Computed values

We ran r²SCAN on an O vacancy defect in HfO4Si in I41/amd (spin magnetic moments of 1 and 0 μB in charge states -1 and -2, respectively) (remark: one charge is never the lowest (negative U); the spin is unsure; a lower electronic state was found; such values missed their lab check) and found that its E_rel (q = -1, from the q = -2 geometry) is 0.99 eV, its electron–phonon coupling strength (Huang–Rhys factor) in charge state -1, from the geometry of charge state -2 is 35, its effective phonon energy at charge -1, -1/-2 configuration coordinate is 22 meV, its E_rel (q = -2, from the q = -1 geometry) is 0.92 eV, its electron–phonon coupling strength (Huang–Rhys factor) in charge state -2, from the geometry of charge state -1 is 28 and its effective phonon energy at charge -2, -1/-2 configuration coordinate is 24 meV. When an In atom (bonded to 5 O; 3.23 Å from the defect) at an O vacancy holding two H (charge +2; as one H on metal and a hydroxyl; the missing O was bonded to 1 In, 1 Ga and 1 Zn; nearest metals Zn at 1.7 Å, Ga at 2.0 Å, In at 2.8 Å, Zn at 3.3 Å and Zn at 3.3 Å) in a-InGaZnO (In:Ga:Zn = 5:1:6) is calculated with HSE06 on r2SCAN geometries (remark: such values missed their lab check, which had only other elements; a learned potential made the glass), the ¹¹⁵In quadrupolar coupling constant C_Q is 198 MHz. We ran LAK on r2SCAN geometries on a Ga atom (bonded to 4 O at 1.83 to 1.91 Å) (the lower in coupling of 2 such) in amorphous InGaO_x (In/Ga = 3/1) (no defects, quench #3) (remark: such values missed their lab check; a learned potential made the glass; the sign means little, as η is near 1) and found that its NQCC C_Q for Ga-71 is -9.0 MHz. When the aqueous conversion of [Co(CHN4)(H2O)5]⁺ (octahedral, quartet, ligand bound by 1 ring N) to [Co(CHN4)(H2O)4]⁺ (trigonal bipyramidal, quartet, ligand bound by 1 ring N) (balanced by liquid water; ligand, in any protonation state: tetrazolate) is calculated with PBE0-D3(BJ)/SMD//B3LYP-D4 with no outer waters (remark: not checked against measurements), the standard ΔG at 25 °C is 14.7 kJ/mol. We ran r2SCAN+rVV10 on the reaction Cl* + SiMe3* → SiMe3Cl (ligand's removal by a reducing agent's fragment; following SiMe3Cl → SiMe3* + Cl*; the grafted Si is bonded to three W of the surface) on W(110) surface, no adsorbates or surface termination groups (surface cell area 1.13 nm²) and found that its d(Si–Cl) at the TS (bond formed) is 2.41 Å, its length of the shortest of 3 scissile Si–W bonds in the TS geometry is 3.94 Å, its TS bond length r(Si–W), longest of 3 bonds broken in the reaction is 5.58 Å, its length of the shortest of 3 scissile Cl–W bonds in the TS geometry is 2.54 Å, its TS bond length r(Cl–W), longest of 3 bonds broken in the reaction is 4.37 Å and its TS bond length of the shorter of the two C–W bonds that are cleaved is 4.54 Å. When S at the O position adjacent to F at the O position in m-HfO2 (charge +1, on the O site with 3 Hf at 2.04 to 2.14 Å, atom: F with 3 Hf at 2.19 to 2.32 Å, 5 O at 2.47 to 2.71 Å and 1 S at 2.65 Å, part of the defect) is calculated with r²SCAN, the ground-state Bader charge of F is -0.80 e. When the gas-phase dissociative ionization e⁻ + AlH3(SMe2) → AlH2(SMe2)⁺ + H + 2 e⁻ is calculated with r2SCAN-D4//ωB97X-D3(BJ) (remark: not checked against measurements), the thermochemical threshold at 0 K is 9.12 eV. When a surface Si atom (bonded to H and 2 Si, and to C of the adsorbate; 0.1 Å above the adsorbate-free surface's top heavy atom; one of 2 alike) beside reacted NiCp2 (inserted into a surface Si-Si bond) on Si(100)-(2×1), with one H on each dimer atom (coverage 0.85 per nm²) is calculated with r2SCAN ΔSCF on r2SCAN+rVV10 geometries (remark: its lab check passed, but had no case like this; other products may be lower), the BE(Si 2p3/2) relative to E_vac of the surface prior to adsorption (single-line experimental calibration) is 104.18 eV, the Si 2p3/2 binding energy shift relative to the substrate peak is 0.34 eV, the Si 2p3/2 initial-state shift vs. the substrate line is -0.06 eV and the ΔBE_final(Si 2p3/2) vs. substrate peak is 0.40 eV. We ran RPBE//r2SCAN+rVV10 on the reaction N-H* + Si(nPr)Cl3 → N-Si(nPr)Cl2* + HCl (first ligand exchange) on β-Si3N4(0001), surface coverage 6.0 NH2 nm⁻² and 6.0 NH nm⁻² (surface cell area 1.50 nm²) (remark: not checked against measurements; other bonds change too) and found that its reaction energy from separated reactants to separated products is 0.68 eV, its energy of the adsorbed products relative to the separated reactants, before desorption is 0.23 eV and its ΔE_des of the gaseous product is 0.45 eV. When a free-standing (001) film of 6 cation layers cut from polar orthorhombic (Pca21) ZrO2 (polar axis c, with 2 H2O taken up on each face and 1 × (H⁺ taken off on the positive face and H⁺ added on the negative face) per 27 Å² cell) is calculated with PBEsol on r2SCAN+rVV10 geometries (remark: not checked against measurements), the surface energy γ (mean of both faces, relative to the crystal and free H2O at 0 K) is -0.29 J m⁻², the formation energy relative to monoclinic P21/c bulk and gas-phase H2O at 0 K is -27.8 meV per cation and the total energy of the corresponding bulk phase relative to the bulk m-phase (P21/c) is 52.3 meV per cation. When the cleavage of the Si-N bond in SiF3-N(SiH3)2 (Si3N4 cluster model) by aqueous HF in the presence of H3PO4 (3 extra explicit H2O, [preassociated etchant] = 1 M, associative mechanism) is calculated with LC-ωPBE-D3(BJ)/SMD//B3LYP-D4 (remark: this method missed its lab check), the ΔG(INT3, adduct) vs. separated reactants at 25 °C is -21.4 kJ/mol, the Gibbs free energy of the fourth transition state (Si-N bond cleavage) relative to the separated reactants at 25 °C is -7.0 kJ/mol and the Gibbs free energy of the product complex relative to the separated reactants at 25 °C is -35.3 kJ/mol. When the gas-phase ion-pair formation e⁻ + BH3(NMe3) → BH2(NMe3)⁺ + H⁻ + e⁻ is calculated with PBE0-D3(BJ)//ωB97X-D3(BJ) (remark: not checked against measurements), the thermochemical threshold at 0 K is 8.82 eV. We ran HSE06 on r2SCAN geometries on an O atom (bonded to 1 Ga and 3 Zn; 3.81 Å from the defect) at an O vacancy holding one H (charge +1; as H on metal; the missing O was bonded to 1 Ga and 2 Zn; nearest metals Ga at 1.9 Å, Zn at 2.0 Å, Zn at 2.6 Å, Zn at 2.8 Å and Zn at 2.9 Å) in amorphous GaZnO_x (Ga/Zn = 1/5) (remark: such values missed their lab check; a learned potential made the glass; includes a lasting rearrangement of the glass) and found that its C_Q (e²qQ/h) of ¹⁷O is -3.01 MHz. We ran r2SCAN-D4/SMD//B3LYP-D4 on the aqueous cleavage of the Si-N bond of Si(NHSiH3)2(OH)-NHSiH3 (a cluster model of silicon nitride) by water (helped by NH4⁺) (plus 3 explicit H2O, etchant conc. 1 M, proceeding associatively) (remark: this method missed its lab check; in ωB97M-V/SMD it lies below a neighboring minimum, so is no barrier from that side) and found that its Gibbs free energy of TS2 (Si–N bond cleavage) relative to the separated reactants at 25 °C is 31.0 kJ/mol. We ran r²SCAN on an O atom (bonded to 2 In and 2 Zn; 2.84 Å from the defect) at an O vacancy (charge +2; the missing O was bonded to 2 Ga and 1 Zn; nearest metals Ga at 2.1 Å, Ga at 2.7 Å, Zn at 2.7 Å, Ga at 3.4 Å and Zn at 3.9 Å) in InGaZnO4 (amorphous, quench rate = 270 K/ps) (remark: not checked against measurements; a learned potential made the glass; without the cell's charged background, about 0.2 eV higher per unit of positive charge; with the core hole its sign may differ) and found that its initial-state O 1s core-level binding energy shift relative to the O average in the defect-free film is -0.32 eV and its initial-state O 1s core-level binding energy shift relative to the same atom in the defect-free structure is 0.36 eV. When HI on Si-terminated TaSi2(10-12) is calculated with detailed balance with unit sticking on optB88-vdW//rev-vdW-DF2 (remark: the same calculation in rev-vdW-DF2 missed its lab check on binding energies), the log10 k_des (s⁻¹) at 200 °C is 10.9, the log10 k_des (s⁻¹) at 300 °C is 11.5 and the log10 k_des (s⁻¹) at 400 °C is 12.0. We ran r2SCAN+rVV10 on a freestanding Hf0.5Zr0.5O2 membrane with (010) faces and 6 cation layers, derived from the monoclinic P21/c polymorph (alternating planes of hafnium and zirconium, uptake of 1 HCl per 27 Å² cell on each face) (remark: not checked against measurements; sensitive to the arrangement of H; the k-mesh can miss a band edge) and found that its ionisation potential referenced to the higher of the two faces' vacuum levels is 7.97 eV, its ionisation energy on the lower-vacuum-level side is 7.93 eV, its E_vac − E_CBM at the surface with the higher vacuum level is 3.97 eV, its depth of the conduction band minimum below the lower of the two surface vacuum levels is 3.93 eV and its computed bandgap (counting any surface states) is 3.99 eV. When PTa in I41md is calculated with PBEsol on rescaled r2SCAN geometries (remark: not checked against measurements), the bulk ballistic conductance per unit area along [1-10] at 300 K is 0.0543 ×10¹⁵ S/m². We ran ωB97M(2)//PBE0-D3(BJ) on the gas-phase reaction Hf(OMe)4(OMe2) → Hf(OMe)4 + Me2O (remark: not checked against measurements) and found that its BDE_298 is 49.7 kJ/mol. We ran scalar-relativistic LDA on the C + Ir system (two neutral atoms in free space) (CM-frame energies, classical scattering off the repulsive wall of the lowest electronic state found) (remark: not checked against measurements) and found that its momentum-transport cross section for collisions at 100 eV is 2.50 Å², its momentum-transport cross section for collisions at 300 eV is 1.59 Å², its momentum-transport cross section for collisions at 1000 eV is 0.809 Å² and its momentum-transport cross section for collisions at 3000 eV is 0.380 Å². We ran rev-vdW-DF2 on the reaction Ti(NH2)* → Ti* + NH2* on N/Ti-terminated TiN(100) (remark: this method missed its lab check) and found that its Ea from the adsorbed reactant is 1.53 eV. When single Nb atom on unsupported 1H-phase WS2 monolayer with one W atom removed is calculated with RPBE on r2SCAN+rVV10 geometries (remark: the same calculation in r2SCAN+rVV10 missed its lab check), the binding energy at the global-minimum site with respect to the free atom, positive if bound is 13.15 eV and the energy of the most strongly bound site measured from the adatom state on the pristine sheet is -11.56 eV. We ran ωB97M-V//PBE0-D3(BJ) on the gas-phase reaction Ni(allyl)(hfac) → Ni(hfac) + allyl (hfac: hexafluoroacetylacetonato) (remark: not checked against measurements; unsure, as CCSD(T) disagrees) and found that its BDE_298 is 238.7 kJ/mol, its reaction Gibbs free energy at 298 K and 1 bar is 181 kJ/mol, its reaction Gibbs free energy at 500 K and 1 bar is 140 kJ/mol and its reaction Gibbs free energy at 700 K and 1 bar is 100 kJ/mol. We ran scalar-relativistic CCSD(T) on the P + Cl system (two neutral atoms in free space) (lowest electronic state found, head-on collision, vs. center-of-mass energy) (remark: not checked against measurements) and found that its closest-approach distance at 1000 eV is 0.4285 Å and its closest-approach distance at 3000 eV is 0.2633 Å. When PF3 adsorbed on Rh(111) precovered with 6.0 Cl per nm² (1.01 nm² cell) is calculated with rev-vdW-DF2, the net Bader charge of the adsorbate is 0.10 e, the adsorption-induced work function shift Δφ is 0.12 eV and the highest harmonic vibrational frequency of the adsorbate is 831 cm^-1. When the dissociation of IrO(acac)* into Ir(acac)* and O* on Ir(211) (acac: acetylacetonate) is calculated with optB88-vdW//rev-vdW-DF2 (remark: the same calculation in rev-vdW-DF2 missed its lab check; the barrier may be too low, as DFT didn't follow the whole path), the Ea from the adsorbed reactant is 0.55 eV. We ran rev-vdW-DF2 on one chlorine atom incorporated on the aluminum sublattice of CoAl at 2.1 Å below the Al/Co-terminated (110) face (remark: this method missed its lab check on pure metals) and found that its substitutional formation energy E_f (μ_Cl from gaseous HCl minus 1/2 H2, μ_Al from bulk solid Al) is 4.43 eV and its E_seg (vs. equivalent site 4.1 Å deep, negative when this site is preferred) is -0.85 eV. When a single Mo adatom at a close-packed step, with Ge in every second site of its edge, of Mo(110) is calculated with transition-state theory on RPBE with r2SCAN+rVV10's prefactor (remark: the same calculation in r2SCAN+rVV10 missed its lab check on barriers; the adatom is metastable, as it's lower once it enters or rearranges the surface; the added element's arrangement is assumed; the prefactor is assumed, and may be tenfold off), the per-path rate constant for interlayer exchange down the step at 25 °C is 180000 s⁻¹, the per-path rate constant for interlayer exchange down the step at 100 °C is 4.8e+06 s⁻¹, the per-path rate constant for interlayer exchange down the step at 250 °C is 2e+08 s⁻¹ and the per-path rate constant for interlayer exchange down the step at 400 °C is 1.6e+09 s⁻¹. When F at the O position adjacent to As at the Si position in quartz (O2Si) in P3221 (q = 0, point group C1) is calculated with r²SCAN, the F–Si bond length at the defect is 1.573 Å and the net μ_spin is 0 μB. When subsurface interstitial O under the Al/Sc-terminated Al3Sc(111) surface (the most weakly bound atom of an adsorbed layer of 4.6 O atoms/nm² (4 per cell), with the others left on the surface, most stable site 2.15 to 4.3 Å deep) is calculated with BEEF-vdW on rescaled rev-vdW-DF2 geometries (remark: the same calculation in rev-vdW-DF2 missed its lab check on pure metals), the ΔE relative to on-surface O is 1.64 eV. We ran r²SCAN on a Si vacancy near the interface of Si4O5N2 on Si(001) (8.9 Å into the Si from interface 2, at a site bonded to 4 Si) (remark: one site in one model; one charge is only metastable; a nearby site is lower; a lower state of another sort isn't counted; a broken-symmetry spin state; the same calculation in HSE06 missed its lab check) and found that its Fermi energy relative to the Si VBM at which charge states +1 and 0 are equally stable is -0.06 eV. When the gas-phase reaction SiCl3(OAc) → SiCl3 + OAc is calculated with ωB97M(2)//PBE0-D3(BJ) (remark: not checked against measurements), the BDE_298 is 490.6 kJ/mol.